| Formula | Space group | System | Method | Remark | Result |
|---|---|---|---|---|---|
| Be4SeO7 | P63mc, no. 186 | temperature: 300 | Boltzmann equation in the hybrid HSE06 | - | average lattice thermal conductivity at 300 K from the Boltzmann transport equation (HSE06) 56.56 W m-1 K-1; lattice contribution to the thermal conductivity at 300 K, minimized over direction (Boltzmann equation, HSE06 hybrid functional) 50.77 W m-1 K-1; max-to-min anisotropy ratio of the phonon thermal conductivity at 300 K from HSE06 BTE calculations 1.17; phonon ⟨Γ/ω⟩ at 300 K (HSE06, BTE) 0.39 %; κ_C/(κ_P + κ_C) at 300 K (phonon BTE, HSE06) 0.68 % |
| antifluorite Li2Te | Fm-3m, no. 225 | temperature: 300, grain: 20 | Boltzmann equation in the hybrid HSE06 | - | average lattice thermal conductivity at 300 K from the Boltzmann transport equation (HSE06) 8.77 W m-1 K-1; lattice contribution to the thermal conductivity at 300 K, minimized over direction (Boltzmann equation, HSE06 hybrid functional) 8.77 W m-1 K-1; max-to-min anisotropy ratio of the phonon thermal conductivity at 300 K from HSE06 BTE calculations 1.00; phonon ⟨Γ/ω⟩ at 300 K (HSE06, BTE) 1.86 %; κ_C/(κ_P + κ_C) at 300 K (phonon BTE, HSE06) 1.64 %; average lattice thermal conductivity at 300 K for a grain size of 20 nm (HSE06) 3 W m-1 K-1 |
| Sn17Ge2 | P1, no. 1 | temperature: 300 | Boltzmann equation in the hybrid HSE06 | k-mesh untested | average lattice thermal conductivity at 300 K from the Boltzmann transport equation (HSE06) 0.73 W m-1 K-1; lattice contribution to the thermal conductivity at 300 K, minimized over direction (Boltzmann equation, HSE06 hybrid functional) 0.63 W m-1 K-1; max-to-min anisotropy ratio of the phonon thermal conductivity at 300 K from HSE06 BTE calculations 1.26 |
| AgLuBaTe3 | Cmcm, no. 63 | temperature: 300 | Boltzmann equation in the hybrid HSE06 | - | average lattice thermal conductivity at 300 K from the Boltzmann transport equation (HSE06) 1.09 W m-1 K-1; lattice contribution to the thermal conductivity at 300 K, minimized over direction (Boltzmann equation, HSE06 hybrid functional) 0.76 W m-1 K-1; max-to-min anisotropy ratio of the phonon thermal conductivity at 300 K from HSE06 BTE calculations 2.06; mean fractional phonon linewidth ⟨Γ/ω⟩ at T = 300 K from HSE06 2.7 %; proportion of κ_lat carried by interband phonon tunnelling at 300 K in HSE06 9.00 % |